VCo2Ge in Fm-3m, no. 225, on the lattice of VCo2Si | LDA | net magnetic moment: 0.52 μB per atom
Mn2FeCo3Ni6 in Pmm2, no. 25, +1.6% biaxial strain in the (001) plane, other dimensions held | PBE | net magnetic moment: 1.46 μB per atom